vdW-DF-C09 gives Co8 Ta1 Ti2 W1 (space group P3m1) a magnetic moment of 0.3 μB/atom. GGA-PBE gives a neutral O-site vacancy (V_O) (site 2 of 4) in Ba3 O9 Ta1 Ti2 (space group P4/mmm) (30-atom host supercell, chemical potentials taken from the elemental phases) a formation energy of 5.9 eV. HSEsol gives Ca1 F4 Mn1 (space group I4/mcm) a computed widest gap near the Fermi level of 4.959 eV, a computed gap between filled and empty levels of 4.959 eV and a largest spin moment on one atom of 4.240 μB. GGA-PBEsol predicts that Ge substituting for Sb (Ge_Sb) in As1 In4 P2 Sb1 (space group P1) (site fraction 1/4) has a substitution energy of 0.7 eV. GGA-PBEsol predicts that the (100) surface of Ga3PBi2 (space group Imm2) (8.5 Å film) has a surface energy of 0.4 J/m2. GGA-PBE predicts that the (001) surface plane of Pt1 Si1 Zr1 (space group Pnma) (3.8 Å thick film) has a surface energy of 2.1 J/m2. PET-OMat-S (machine-learned potential) gives a sheet of NbWS4 (space group Cm) (1 layer) (remark: doubtful: it includes the strain energy of another functional's geometry) a formation energy of -0.9 eV/atom. GGA-PBEsol gives the (001) surface plane of Ag2 Au3 (space group Immm) (14.3 Å thick film) a mean distance to the nearest neighbour of 2.821 Å, a distance between the film's outermost nuclei of 12.78 Å and a shortest distance between two atoms of 2.796 Å. MACE-MPA-0+D3(BJ) (machine-learned potential) predicts that Ga3 O6 Sc1 (space group R-3) has a volume of 11 Å³/atom. GLLB-SC gives the (11-20) surface of PbSnSSe (space group R3m) (4.3 Å film) a computed smallest direct gap of 2.939 eV. GGA-PBEsol gives the (001) surface of Pt2Mo-type VNi2 (space group Immm) (7.5 Å film) a work function of 5.0 eV. HSE06+D3(BJ)-ATM gives C substituting for N (next to 2 In, 1 Sc and 3 Y) in Y2Sc2InN5 (space group C2/m) (1 in 15) a computed gap between filled and empty levels of 0.390 eV. GGA-PBEsol gives Be substituting for Ga (site 2 of 6) in Ga3As2Sb (space group Cm) (16.7% Be) a lattice constant a of 13.40 Å, a lattice constant b of 4.006 Å, a mean distance from the doped site to its 4 nearest neighbours of 2.324 Å and a change in volume per atom of -4.980 %. r²SCAN gives As3 B12 Bi1 P6 Sb2 (space group Pm) an electron effective mass of 0.30 m_e. LDA+SOC predicts that a sheet of ordered AlTe0.5Se0.5 (space group R3m) (4-layer slab) has a computed smallest direct gap of 1.109 eV. GGA-PBE predicts that AgFeAs (space group P4/nmm) (remark: without LO-TO splitting) has a highest zone-center phonon of 292 cm-1. revPBE predicts that the (110) surface plane of Heusler TiFe2Sn (10.5 Å thick film) (remark: doubtful: it includes the strain energy of another functional's geometry) has a surface energy of 1.9 J/m2. mBJ predicts that BaSrZr2O6 (space group I-42m) has an electron effective mass of 0.80 m_e. GGA-PBE gives the (100) surface plane of Bi3 Ga2 In1 (space group I-4m2) (4.6 Å thick film) an electron affinity of 3.8 eV. PBEsol+D3 predicts that In substituting for Si (In_Si) in 2H-silicon carbide (site fraction 1/18) (remark: doubtful) has a net spin moment of the cell of 0.075 μB and a largest spin moment on one atom of 0.009 μB. rigid-ion Morse (force field) gives the (100) surface plane of Ge1 O4 Ti1 (space group Cmmm) (6.4 Å thick film) a surface energy of 1.7 J/m2. GGA-PBE predicts that Nb1 O8 Ta1 Y2 (space group P2) (remark: doubtful: it includes the strain energy of another functional's geometry) has a formation energy of -3.2 eV/atom. GGA-PBEsol predicts that a neutral Si-site vacancy (V_Si) in Ge2 Pb1 Si1 (space group P3m1) (36-atom supercell) has a mean outward shift of the defect site's first shell of neighbours of -0.423 Å and a largest shift of a host atom of 0.461 Å. LDA predicts that a neutral S-site vacancy (V_S) in thiogallate-type cadmium thioaluminate (35-atom supercell) has a computed widest gap near the Fermi level of 2.158 eV and a computed gap between filled and empty levels of 2.158 eV. In experiments on undoped CdAl2S4 (tetragonal, I-4), the band gap is 4.2 eV (approximate).